PBEsol (partly with r2SCAN force constants) + T-matrix and Boltzmann transport gives copper in an interstitial position in 3C-CSi (F-43m) (charge state +1, free-carrier scattering neglected) (remark: the same calculation in r2SCAN missed its lab check on dopants that give free carriers; the defect's scattering is probably a little low; may not be converged in the phonon mesh) a defect density required to reduce the lattice thermal conductivity by 10% at room temperature of 2.2e+18 cm⁻³ and a defect density required to reduce the lattice thermal conductivity by 50% at room temperature of 6e+19 cm⁻³.